compound & space group & system & theory & E_vac − E_VBM [eV] \\
\hline
NaAgClBr & R3m & (11-20) surface, 4.1 Å film & LDA & 5.99 \\
CdF2 (cadmium fluoride) & - & (111)-oriented slab, about 10 Å thick, with bromine in place of the outermost fluorine & GGA-PBE & 7.12 \\